DFT results

MgZn2-type KNa2 was studied in PET-OMAD-S (machine-learned potential), where its elastic constant C44 equals 1.42 GPa, its Poisson's ratio (Hill average) equals 0.378, its longitudinal speed of sound in a polycrystal equals 2.876 km/s, its transverse speed of sound in a polycrystal equals 1.274 km/s and its elastic Debye temperature equals 118.9 K. Within LDA+SOC, HfMnN2 (P3m1, no. 156) (lattice parameters set to ZnHfN2 values) is found to have a net moment of 0.86 μB per atom. Sc5Ru (C2/m) was studied in DFT (r2SCAN), where its mean distance from the Ru site to its 8 nearest neighbours equals 2.758 Å. Within SevenNet-l3i5 (machine-learned potential), GaTi2N (R3m, no. 160) is found to have a bulk modulus of 152 GPa. When GaTi2N (hexagonal, P63/mmc) is measured, the bulk modulus is 189 GPa (fit to compression data up to about 50 GPa). BaP (P-62m, no. 189) (lattice parameters set to CaP values) was studied in HSE03+SOC, where its calculated band gap equals 0.34 eV. Within hybrid DFT (HSE06), YZn2 (P-62m) is found to have a lowest optical phonon at the zone centre (negative if imaginary) of 91.14 cm⁻¹. Within DFT (PBEsol), NbTaSc2O8 (C2, no. 5) is found to have a calculated band gap of 3.32 eV. Within r2SCAN-L, HfTaNb (I4mm) is found to have an energy of formation of 0.06 eV per atom.